- amorphous SiO2 with 1.4 free OH per nm², etch step (*O)3Si(OH) + H2O(g) → (*O)2Si(OH)2 + *OH (H2O breaking the Si-O back bond, with a neighbouring group of the surface as the proton's relay), at the Si that starts bonded to O at 1.62, O at 1.63, O at 1.65 and O at 1.66 Å, whose 1.63 Å bond breaks, 1.45 nm² cell: HSE06-D3(BJ)//r²SCAN+rVV10 (remark: one patch of a glass that a learned potential made; one site of one small amorphous model; other bonds change too; the surface is metastable, as it has a lower form) calculated gap between the highest occupied and lowest unoccupied levels of the thin slab with adsorbed products, including surface states 7.03 eV
- Ge(110), with one H on each top Ge atom, etch step (*Ge)(*GeH)2GeH + Br(g) → (*Ge)(*GeH)2Ge• + HBr(g) (Br• taking H), 1.36 nm² cell: HSE06-D3(BJ)//r²SCAN+rVV10 (remark: its electronic state is in doubt; its k-points omit Γ, so the gap may be too wide; other bonds change too; the etchant has already bound at the start; the saddle may be that of another motion) calculated thin-slab band gap including surface states at the transition state 0.09 eV
- hydroxylated α-Al2O3(0001) surface with 15.3 nm⁻² of bridging OH, reaction O-H* + In(acac)3 → O-In(acac)2* + Hacac (first ligand exchange), 1.37 nm² supercell: HSE06-D3(BJ)//r²SCAN+rVV10 calculated energy gap of the unreacted thin slab including surface states 5.60 eV, top of the slab's occupied states referenced to vacuum before the step -6.36 eV, slab LUMO energy relative to vacuum before the reaction step -0.76 eV, calculated E_LUMO − E_HOMO of the thin slab after the step (surface states counted, any volatile product removed) 4.34 eV, slab HOMO energy vs. vacuum after reaction (any gas-phase product removed) -6.01 eV, slab LUMO energy relative to vacuum after the reaction step (any gaseous product removed) -1.67 eV
- a-Si3N4 with 4.3 NH2/nm² and 4.3 NH/nm², etch step (*N)2Si(OH)2 + H2O(g) → (*N)Si(OH)3 + *NH (H2O breaking the Si-N back bond; once the site has reacted with 1 H2O), Si site with initial bond lengths Si-O 1.65, 1.66 Å and Si-N 1.74, 1.74 Å, breaking the 1.74 Å bond, 1.16 nm² cell: HSE06-D3(BJ)//r²SCAN+rVV10 (remark: one patch of a glass that a learned potential made; one site of one small amorphous model; the surface is metastable, as it has a lower form) calculated E_gap (thin slab, incl. surface states, before reaction) 4.32 eV, highest occupied orbital energy of the initial slab on the absolute vacuum scale -5.19 eV, lowest unoccupied level of the slab relative to the vacuum level before reaction -0.87 eV
- hydrogen-passivated Si(100)-2×1 surface with one hydrogen atom on each dimer atom, etch step (*Si)2(*SiH)CH + F2(g) → (*Si)(*SiH)CHF + *SiF (F2 breaking the C-Si back bond; C in place of the reacting Si atom), 1.18 nm² surface cell: r²SCAN+rVV10 (remark: its k-points omit Γ, so the gap may be too wide) calculated E_gap (thin slab, incl. surface states, before reaction) 1.64 eV, calculated post-step slab gap (thin slab, incl. surface states, free of gaseous products) 1.84 eV
- (2×1) Si0.5Ge0.5(100) with one hydrogen atom chemisorbed on each atom of the surface dimers, etch step (*Ge)(*Si)(*SiH)GeH + HF(g) → (*Ge)(*Si)GeHF + *SiH2 (HF breaking the Ge-Si dimer bond), at the reacting Ge, whose initial neighbours H, Si, Si and Ge sit at 1.54, 2.40, 2.46 and 2.44 Å, with cleavage of the 2.46 Å bond, lateral cell area 1.22 nm²: HSE06-D3(BJ)//r²SCAN+rVV10 (remark: its k-points omit Γ, so the gap may be too wide; one random arrangement of the alloy) calculated E_gap (thin slab, incl. surface states, before reaction) 2.07 eV, highest occupied orbital energy of the initial slab on the absolute vacuum scale -5.26 eV, lowest unoccupied level of the slab relative to the vacuum level before reaction -3.19 eV, calculated thin-slab band gap including surface states at the transition state 1.88 eV, calculated gap between the highest occupied and lowest unoccupied levels of the thin slab with adsorbed products, including surface states 2.14 eV
- a-Si2N2O with coverages of 1.7 nm⁻² for NH2, 3.4 nm⁻² for OH and 3.4 nm⁻² for NH, etch step (*NH)2(*O)Si(OH) + HF(g) + H2O(g) → (*NH)2SiF(OH) + *OH + H2O(g) (HF breaking the Si-O back bond, with H2O as the proton's relay), Si site with initial bond lengths Si-O 1.62, 1.66 Å and Si-N 1.70, 1.73 Å, breaking the 1.66 Å bond, 1.18 nm² cell: HSE06-D3(BJ)//r²SCAN+rVV10 (remark: one patch of a glass that a learned potential made; one site of one small amorphous model; the surface is metastable, as it has a lower form) calculated E_gap (thin slab, incl. surface states, before reaction) 5.19 eV, highest occupied orbital energy of the initial slab on the absolute vacuum scale -6.25 eV, lowest unoccupied level of the slab relative to the vacuum level before reaction -1.06 eV, calculated thin-slab band gap including surface states at the transition state 4.98 eV